Calculated properties

formula	space group	system	functional	result
Ge1 Ni1 Pd1 Si1	Pmn21	-1% (100) biaxial strain	PET-OMat-S (machine-learned potential)	energy relative to the unstrained cell 0.920 meV/atom; mean in-plane stress, positive in tension -0.998 GPa
Ge2 Si3 Sn1	P3m1	+1.2% (0001) biaxial strain	LDA	energy relative to the unstrained cell 3.511 meV/atom; mean in-plane stress, positive in tension 2.057 GPa
Hg1 S1 Te1 Zn1	Pmm2	+1.5% [100]/[001] shear strain	Stillinger-Weber (force field)	energy relative to the unstrained cell 0.514 meV/atom; shear stress 0.414 GPa
ordered Ge0.5Si0.5O2	Cmmm	-0.75% (001) biaxial strain	PBE	energy relative to the unstrained cell 1.421 meV/atom; mean in-plane stress, positive in tension -3.162 GPa
Cr2 Hf1 N4 W1	P3m1	-1% (0001) biaxial strain	SevenNet-l3i5 (machine-learned potential)	energy relative to the unstrained cell 2.003 meV/atom; mean in-plane stress, positive in tension -3.169 GPa
As3 Ga1 In3 Sb1	Pm	-2.25% biaxial strain in (001), no Poisson relaxation	PET-OMat-S (machine-learned potential)	energy relative to the unstrained cell 10.78 meV/atom; mean in-plane stress, positive in tension -2.687 GPa
Hf1 Pt1 Si1	Pnma	+1.2% (001) biaxial strain	PBEsol	energy relative to the unstrained cell 5.059 meV/atom; mean in-plane stress, positive in tension 4.257 GPa
Al4 As1 Ga4 N7	Pm	+1.6% axial strain along [100] at fixed cross-section	PET-OMat-S (machine-learned potential)	energy relative to the unstrained cell 2.881 meV/atom; uniaxial stress, positive in tension 4.584 GPa